Simulation summary

trinickel boride/O-terminated diamond(111) Schottky contact by DFT (r2SCAN) → interface energy -2.88 J/m²
largely disordered LaMo on amorphous ZrO2 with 2 O/nm² between them by DFT (r2SCAN) (remark: a learned potential made the glass) → work function of the parted electrode 2.801 eV, unrelaxed work of separation 4.069 J/m²
cadmium telluride (110)/HgCdTe2(112) [zincblende (110)], coincidence cell 3 by hybrid DFT (HSE06) (remark: not checked against measurements) → valence offset (film less substrate) -0.20 eV, conduction offset (film less substrate) 0.65 eV
BaSi6/β-Ga2O3(100) Schottky contact by r2SCAN with HSE06 band edges (remark: this method failed its lab check) → electron barrier 0.13 eV, hole barrier 4.05 eV
zinc selenide (100)/magnesium germanium phosphide (001) by r2SCAN+rVV10 with HSE06 band edges (remark: not checked against measurements) → valence offset (film less substrate) 0.13 eV, conduction offset (film less substrate) 0.39 eV
NiSi3P4(100) with a tungsten trioxide (001) overlayer by r2SCAN+rVV10 → shortest distance across 1.59 Å, interface dipole 1.09 eV
Ta2Se(001) on top of lutetium oxide (100) by r2SCAN+rVV10 with HSE06 band edges (remark: this method failed a lab check: a barrier's change between two metals on one substrate) → electron barrier 3.37 eV, hole barrier 2.35 eV
zinc silicon arsenide (100)/beryllium telluride (100), coincidence cell 2 by hybrid DFT (HSE06) (remark: not checked against measurements) → valence offset (film less substrate) -0.27 eV, conduction offset (film less substrate) -0.96 eV